First-principles data

- Co-Al compound CoAl6 (I4/mmm, No. 139), (100) facet, 4.2 Å thick layer: optB88-vdW mean density of states in a window of roughly ±0.2 eV centred on EF 0.681 states/eV per atom